{"compound": "YLaO3", "space_group": "P-3m1, no. 164", "method": "r²SCAN", "formation energy [eV per atom]": -3.72}
{"compound": "MnCoP", "space_group": "Pnma", "experimental value": "saturation moment per atom = 1 μB (approximate)", "method": "GGA-PBEsol", "net magnetization [μB per atom]": 0.96}
{"compound": "WCoP(010) surface", "space_group": "Pnma, no. 62", "system": "5.6 Å slab", "method": "GGA-PBEsol", "density of states N(E) averaged over approximately EF ± 0.2 eV [states/eV per atom]": 0.926}
{"compound": "MoSeTe", "space_group": "P-3m1, no. 164", "method": "rev-vdW-DF2", "a-axis length [angstrom]": 3.419, "lattice parameter c [angstrom]": 13.57}